Calculated properties

| crystal | system | functional | remark | result |
|---|---|---|---|---|
| uncoated Cu<sub>2</sub>O(111) substrate | ordered monolayer of the thiol C11H24OS (R-SH → RS* + H*, R = 11-hydroxyundecyl, H* on a surface anion), packing density 3.23 molecules/nm², 1 per supercell | rev-vdW-DF2 | not checked against measurements; a non-stoichiometric surface may be more stable; includes a rearrangement of the surface | reaction energy per molecule (from the uncoated surface and the gas, negative if favourable) -2.58 eV; reaction energy per area (from the uncoated surface and the gas, negative if favourable) -8.3 eV/nm² |
| uncoated AlN(10-10) substrate | ordered monolayer of the thiol C12H26S (R-SH → RS* + H*, R = dodecyl, H* on a surface anion), packing density 4.32 molecules/nm², 2 per supercell | BEEF-vdW on rev-vdW-DF2 geometries | not checked against measurements | reaction energy per molecule (from the uncoated surface and the gas, negative if favourable) -3.43 eV |
| clean copper (111) surface | ordered monolayer of the phosphonic acid C11H23O3P (R-PO(OH)2 → RPO3H* + ½ H2, R = undec-10-enyl), packing density 5.21 molecules/nm², 2 per supercell | rev-vdW-DF2 | not checked against measurements | reaction energy per molecule (from the uncoated surface and the gas, negative if favourable) -2.10 eV; reaction energy per area (from the uncoated surface and the gas, negative if favourable) -10.9 eV/nm²; work function of the uncoated surface 5.07 eV |
| (100)-oriented germanium (2x1 reconstruction, each dimer atom passivated by one hydrogen atom) | ordered monolayer of the alkyne C20H38 (Ge-H* + R-C≡CH → Ge-CH=CHR*, R = octadecyl), packing density 3.13 molecules/nm², 1 per supercell | rev-vdW-DF2 | not checked against measurements | reaction energy per molecule (from the uncoated surface and the gas, negative if favourable) -3.39 eV; reaction energy per area (from the uncoated surface and the gas, negative if favourable) -10.6 eV/nm² |